Simulation summary

Task: estimate the rev-vdW-DF2 result for a sheet of GaSe (bilayer, 180° twist, Se above a hollow site).
Answer: ionization potential 5.64 eV

Q: What does PBE+D3(BJ) give for a sheet of BiSbS<sub>3</sub> (parallel bilayer, S-on-S stacking) (remark: doubtful)?
A: The ionization potential is 6.03 eV.

Task: estimate the rev-vdW-DF2 result for a sheet of InSe (2L, θ = 180°, Se atop Se).
Answer: ionization potential 5.95 eV

Task: estimate the r2SCAN+D3(BJ)-ATM result for a sheet of Y<sub>2</sub>Te<sub>2</sub>Se.
Answer: ionization potential 6.16 eV

Q: What does PBE+D3(BJ) give for a sheet of CdF<sub>2</sub> (bilayer, 0° twist, F atop Cd)?
A: The ionization potential is 8.63 eV.

Task: estimate the PBE+D3(BJ) result for a sheet of MoSeTe (remark: doubtful).
Answer: ionization potential 5.47 eV

Task: estimate the RPBE result for a sheet of Ge2SbBiSe5 (two layers, turned 180°, Se over a deeper Se) (remark: doubtful).
Answer: ionization potential 4.70 eV

Task: estimate the PBE+D3(BJ) result for a sheet of Bi<sub>2</sub>Te<sub>3</sub> (two monolayers stacked with a 180° twist, tellurium above deeper-lying tellurium) (remark: doubtful).
Answer: ionization potential 4.93 eV

Task: estimate the DFT-PBE result for a sheet of PtSe<sub>2</sub> (parallel bilayer, Se-on-Se stacking).
Answer: ionization potential 5.20 eV

Task: estimate the DFT (LDA) result for a sheet of GaTe (two layers, parallel, Te over a hollow) (remark: doubtful).
Answer: ionization potential 5.05 eV

Q: What does r2SCAN+D3(BJ) give for a sheet of CaCl<sub>2</sub> (parallel bilayer, Cl-on-Cl stacking)?
A: The ionization potential is 8.47 eV.

Q: What does DFT-HSE06 give for a sheet of BSb (bilayer, 0° twist, Sb atop B) (remark: doubtful)?
A: The ionization potential is 4.90 eV.